* MoZnF6 (R-3, rhombohedral): r2SCAN+U closest Mo–F contact distance 1.97 Å, closest Zn–F contact distance 2.02 Å
* Ce2SeF4 (R-3m, rhombohedral): r2SCAN+U closest Ce–F contact distance 2.39 Å, closest Ce–Se contact distance 3.18 Å
* ZnS2O7 (P-1, triclinic): DFT-r2SCAN closest S–O contact distance 1.44 Å, closest Zn–O contact distance 2.06 Å
* LaCN2Cl (P21/m, monoclinic): DFT-r2SCAN closest C–N contact distance 1.21 Å, closest La–N contact distance 2.56 Å, closest La–Cl contact distance 3.05 Å